DFT results

methylated a-SiO₂ (SiOCH model) with 2.8 Si-CH₃ and 1.4 OH per nm², reaction O-H* + Ru(tmm)(CO)3 → O-Ru(CO)3(tmm·H)* (Ru(tmm)(CO)3 = tricarbonyl(trimethylenemethane)ruthenium) at a full inhibitor layer of 1,3-dimethylimidazol-2-ylidene (bound by IMe + H* → C5H9N2*; 0.7 per nm²), 1.45 nm² supercell / ωB97M-V//r2SCAN+rVV10 (remark: not checked against measurements; from a constrained structure, not a true saddle; one patch of a glass that a learned potential made; the slab may have a lower form; the true top may be higher) / apparent activation energy relative to the separated reactants: 0.61 eV / activation barrier from the adsorbed state: 1.20 eV / ΔE_TS, inhibited minus uninhibited surface, each at its best site: -0.02 eV
isolated neutral Sc–Mn diatomic system, spin-polarized (unrestricted), lowest state found / scalar-relativistic r2SCAN / S² expectation value at an internuclear distance of 1.1 Å: 0.00 / S² expectation value at an internuclear distance of 1.2 Å: 0.00 / S² expectation value at an internuclear distance of 1.3 Å: 2.01 / S² expectation value at an internuclear distance of 1.4 Å: 2.01 / S² expectation value at an internuclear distance of 1.5 Å: 2.03 / S² expectation value at an internuclear distance of 1.6 Å: 2.07
SiCl₄ adsorption on clean Ia-3 Y₂O₃(111), coverage 0.52 per nm², reacted: split into SiCl3 (on O) and Cl (on Y), 1 Si-Cl bond opened / r2SCAN+rVV10 (remark: not checked against measurements; other products may be lower) / reactive adsorption energy from the gas (negative if exothermic): -4.10 eV
wurtzite GaN [P6₃mc, #186], W interstitial / r2SCAN with HSE06 band edges (remark: a lower state may be missing; an unsure finite-size correction; a charge may not be stable) / ZPL energy for electron capture by the +3 charge state: 1.80 eV / lattice reorganization energy λ (e⁻ capture, initial q = +3): 1.13 eV / PL band width W(300 K) for electron capture by the +3 state: 0.62 eV